According to transition-state theory with Eckart tunneling on ωB97M-V//ωB97X-D3(BJ), InCl₂I + HI → InClI₂ + HCl (gas-phase protonolysis) (remark: this method missed its lab check on rates; overstated, as the saddle lies below the reactants) has a log10 of the ratio of reaction rate to collision rate at 100 °C in the high-pressure limit of -3.0, a log10 of the ratio of reaction rate to collision rate at 200 °C in the high-pressure limit of -3.2, a log10 of the ratio of reaction rate to collision rate at 300 °C in the high-pressure limit of -3.3 and a log10 of the ratio of reaction rate to collision rate at 400 °C in the high-pressure limit of -3.3.
At the RPBE//r²SCAN+rVV10 level, the reaction Pd(hfac)* + Cl* + Hhfac(g) → Pd(hfac)2* + HCl(g) at a top Pd atom (originally bonded to 4 Cl) on α-PdCl2(110) (1.55 nm² cell) (remark: not checked against measurements; a state may be metastable) shows a reaction energy for uptake of the ligand of 1.53 eV.
At the r²SCAN+rVV10 level, a 3-atom Co cluster on α-cristobalite SiO₂(101) at 4.9 Cl nm⁻² (remark: this method missed its lab check; reactions weren't searched for, so a lower one may exist) shows a relative energy of the surface-bond-cleaving geometry versus the lowest-lying intact geometry of -2.79 eV.
According to r²SCAN, Cl on O's site next to Mg on Al's site in alpha-Al2O3 [R-3c] (charge 0) has a net Bader charge of one aluminum atom located 3.0 Å from the centre of the defect of 2.49 e, an average partial charge from Bader analysis of 2 oxygen atoms 3.3 Å away from the defect center of -1.67 e, a net Bader charge of one aluminum atom located 3.4 Å from the centre of the defect of 2.51 e, a net Bader charge of one oxygen atom located 3.6 Å from the centre of the defect of -1.67 e, a net Bader charge of one oxygen atom located 3.8 Å from the centre of the defect of -1.67 e and a net Bader charge of one aluminum atom located 4.4 Å from the centre of the defect of 2.51 e.
According to DLPNO-CCSD(T)/CBS//B3LYP-D4 plus ωB97M-V/SMD solvation, the aqueous cleavage of the Si-O bond of Si(OH)F2-OSiH3 (a cluster model of SiO2) by water (4 further explicit waters, in pure water, associative path) (remark: this method missed its lab check) has a Gibbs free energy of the reactant complex relative to the separated reactants at 25 °C of 23.3 kJ/mol, a relative Gibbs energy of TS1 (Si-O formation, 25 °C, separated reactants taken as zero) of 39.8 kJ/mol, a relative free energy ΔG of the adduct IM1 at 25 °C (separated reactants taken as zero) of 28.8 kJ/mol, a ΔG of TS2 vs. separated reactants (H transfer, 25 °C) of 43.5 kJ/mol, a second-intermediate free energy referenced to the free reactants (adduct, 25 °C) of 33.9 kJ/mol and a Gibbs energy ΔG of transition state 3 (hydrogen transfer step) with respect to infinitely separated reactants at 25 °C of 57.0 kJ/mol.
At the GGA-PBEsol level, wurtzite-structure ZnO with 25% of its cation sites occupied by Be ((0001) film at -2% biaxial strain, one quasi-random Zn36Be12O48 cell, lowest unconstrained path found for polarization reversal in 48 formula units) (remark: not checked against measurements) shows a polarization switching barrier of 48.2 meV per formula unit.
At the level of a mean-field microkinetic model on r²SCAN+rVV10//rev-vdW-DF2 (worse than guessing on published processes), thermal Co(Me-amd)2–SiCl₄–H₂ ALD of CoSi₂ onto a CoSi₂(110) slab terminated by both Co and Si (doses: 10 Pa for 2 s then 100 Pa for 10 s then 100 Pa for 10 s, with 5 s purges, Me-amd: N,N'-dimethylacetamidinate) (remark: this model missed its lab check; the model has no sink for the precursor's carbon, so any that stays limits growth; the precursor may be bound too weakly, as this method favours another spin; no growth of CoSi2, with solid Si3N4 favoured; that may be false, as this functional puts deposition too far uphill) shows a net Co GPC at 100 °C of 0.00 atoms/nm² and a net Si GPC at 100 °C of 0.00 atoms/nm².
According to transition-state theory on r²SCAN+rVV10, a single Sn adatom on W(110) (remark: this method missed its lab check on barriers) has a rate constant k_hop(25 °C) per path, easiest direction of 14000 s⁻¹, a rate constant k_hop(100 °C) per path, easiest direction of 610000 s⁻¹, a rate constant k_hop(250 °C) per path, easiest direction of 4.6e+07 s⁻¹ and a rate constant k_hop(400 °C) per path, easiest direction of 5e+08 s⁻¹.
According to ωB97M-V//ωB97X-D3(BJ), the gas-phase dissociation GeH3(hmds)⁺ → GeH3⁺ + hmds (hmds: bis(trimethylsilyl)amido) (remark: not checked against measurements) has a ΔE_diss(0 K) of 3.61 eV.
According to PBEsol ΔSCF on r²SCAN geometries, Sc on Si's site in Si2N2O [Cmc21] (charge -1, atom: Si with 1 O at 1.59 Å and 3 N at 1.73 Å, 3.2 Å from the defect) (remark: such values missed their lab check; the frozen core may make Si's shifts 10 to 20% too large) has an EB(Si 2p) − EB(Si 2p, perfect crystal) of -1.10 eV.
At the r²SCAN level, a Si dangling bond (backed by two Si and one O) near the interface of HfSiO4 on Si(001) (0.7 Å into the Si from interface 1, the upper (001) face of Si against HfSiO4, total charge 0, reaction: Si• + HF → Si-F + H) (remark: one path at one site in one model; the released atom ends up bonded, not free; not checked against measurements) shows an initial-state energy relative to the isolated neutral dangling bond and gas-phase HF of -0.32 eV, an apparent activation energy relative to the separated neutral dangling bond and gas-phase HF of 0.64 eV and an energy of the final state with respect to the neutral dangling bond plus free HF of -1.20 eV.
According to r²SCAN, an O atom (bonded to 3 Ga; 2.97 Å from the defect) at an O vacancy (charge +2; the missing O was bonded to 2 Ga and 1 Zn; nearest metals Ga at 1.8 Å, Zn at 2.3 Å, Ga at 2.4 Å, Ga at 3.1 Å and Ga at 3.1 Å) in amorphous Ga-Zn oxide (Ga:Zn = 2:1) (remark: not checked against measurements; a learned potential made the glass; without the cell's charged background, about 0.2 eV higher per unit of positive charge; with the core hole its sign may differ) has an initial-state chemical shift of the O 1s binding energy from its mean in the defect-free film of 0.77 eV and a ΔEB(O 1s, initial state) with respect to the same site in the defect-free cell of 0.29 eV.
At the rev-vdW-DF2 level, the band of the Si-Cl stretch of Cl bonded to Si (one mode per cell) at the reacting site after the step SiH3Cl(g) → SiH2Cl* + H* (at neighbouring atoms of two dimers in one row (bare Si and bare Ge)) on adsorbate-free Si(001)-(2x1) (2.4 nm² cell) (remark: the product may have lower forms) shows a ν̃_harm of 509 cm⁻¹.
According to LAK on r²SCAN geometries, an O atom (bonded to 2 In and 2 Zn; 2.86 Å from the defect) at an O vacancy (charge 0; the missing O was bonded to 4 Zn; nearest metals Zn at 1.6 Å, Zn at 1.7 Å, Zn at 1.8 Å, Zn at 2.5 Å and In at 3.0 Å) in amorphous In-Zn oxide (In:Zn = 1:5) (remark: such values missed their lab check; a learned potential made the glass; it may ionize in a larger cell) has a ¹⁷O quadrupole coupling constant (C_Q) of 2.59 MHz.
According to r²SCAN+rVV10, GaN(10-10), with one OH on each top Ga and one H on each top N, after adsorbing 1.0 HCl per nm² (0.99 nm² cell) (remark: a rebuilt layer, which a real surface needn't reach) has a broken back-bond count per simulation cell of 6.
At the r²SCAN+rVV10//rev-vdW-DF2 level, the reaction Cu(hfac)(cod)* → Cu(cyclo[CCH2CH2CHCHCH2CH2CH])(hfac)* + H* on Al-terminated θ-CuAl2(001) precovered with 3.8 C2H5 per nm² (1.83 nm² cell, cod: 1,5-cyclooctadiene, hfac: hexafluoroacetylacetonate) (remark: the same calculation in rev-vdW-DF2 missed its lab check on clean surfaces' barriers; the barrier may be too high, as the path starts above the reactants' lowest state; the surface itself rearranges; the layer rearranges into a higher form than its reference, and a lower one may exist; the clean surface was searched harder than the layer; it binds differently on the clean surface) shows a coverage-induced shift of the transition-state energy from its clean-surface value, both relative to the gas phase of 0.58 eV.
At the PBEsol (partly with r²SCAN force constants) + T-matrix and Boltzmann transport level, substitutional arsenic on the zinc site in cubic zinc(II) selenide (charge +1, no free-carrier scattering, 1e20 defects/cm³) (remark: the same calculation in r2SCAN missed its lab check on dopants that give free carriers; the defect's scattering is probably a little low; from a small supercell, whose images affect the defect strongly) shows a lattice thermal conductivity at 300 K with defect scattering from force-constant changes only of 11.1 W/(m K).
According to r²SCAN, S diffusion along the Σ5 (310)[001] symmetric tilt grain boundary in fcc Au (remark: this method missed its lab check) has an activation energy Q for diffusion parallel to [001], incl. any defect formation of 0.56 eV.
According to r²SCAN, Be-Hf co-doped wurtzite GaN with 16.7% Be and 16.7% Hf on the cation sites (stress-free, one quasi-random Ga32Be8Hf8N48 cell, single domain) (remark: the same calculation in r2SCAN+rVV10 missed its lab check) has a d33 of 9.4 pm/V, a d31 of -3.7 pm/V, a d15 of -1.7 pm/V and a d33,f of a substrate-clamped film along the c axis of 6.34 pm/V.
According to harmonic transition-state theory on r²SCAN+rVV10//rev-vdW-DF2, the elementary step CH₃CH₂OH* → CH₃CH₂O* + H* on CH₂CHCH₂-covered Rh(111) with 3.0 preadsorbed CH₂CHCH₂ per nm² (1.01 nm² cell) (remark: the same calculation in rev-vdW-DF2 missed its lab check on clean surfaces' barriers; any barrier to entering the layer is left out; the slab's lower magnetic state isn't used) has a base-10 logarithm of the reaction probability per incident gas molecule at 300 °C, if not blocked by the layer of -1.4.
At the HSE06 on r²SCAN geometries level, an O vacancy holding one H (charge 0; as H on metal; the missing O was bonded to 3 In; nearest metals In at 2.1 Å, In at 2.1 Å, In at 2.2 Å, In at 3.1 Å and Zn at 3.5 Å) in amorphous In-Zn oxide (In:Zn = 5:1) (remark: not checked against measurements; a learned potential made the glass; the structure isn't a minimum in HSE06; it may ionize in a larger cell; this form is never the stable one in HSE06) shows an RMS field spread σB of the whole In, Ga and H EPR hyperfine pattern about its center of gravity of 313.3 mT, an rms EPR linewidth ΔB_rms (whole pattern, In, Ga and H hyperfine structure, top-contributing nucleus left out) of 80.2 mT and a PR_spin (fraction of cell, ≈170 atoms) of 0.044.
According to HSE, a substitutional silicon dopant paired with a substitutional silicon dopant in diamond-cubic germanium [Fd3̄m, cubic] (at the measured lattice, charge 0, D3d symmetry, local vibrational mode: the 3rd highest of 3, shared by the defect's Si and Si, 2-fold degenerate) has a harmonic vibrational frequency (64-site supercell, single k-point) of 364 cm⁻¹.
According to HISS, a Si dangling bond (backed by three C) with added NH2 near the interface of SiO2 on the polar faces of 4H-SiC (model 3) (0.7 Å into the 4H-SiC from interface 1, the Si face, (0001), of 4H-SiC against SiO2) (remark: one site in one model; shallow levels aren't counted; a lower structure may be missing; its depth differs with its charge) has a stable charge state q for all Fermi levels in the 4H-SiC gap of 0.00 e.
At the RPBE//rev-vdW-DF2 level, the conversion of cyclo[CH(CH₃)CH₂CH₂CH₂CH₂]* to cyclo[C(CH₃)CH₂CH₂CH₂CH₂]* plus H* on the (210)-oriented, Si-terminated HfSi slab (axes b < c < a) (remark: not checked against measurements) shows a reaction energy with each species adsorbed separately of 0.93 eV.